DFT results

crystal; space group; method; mean atomic volume [Å³/atom]
NbWS3Se; P3m1, no. 156; GFN1-xTB (tight binding); 17.0